Crystal	Space group	System	Functional	Theoretical energy of the lowest unoccupied state relative to the highest occupied state [eV]
Na2TiMoO6	R3	Bi substituting for Ti, 1 in 4	PBEsol	0.000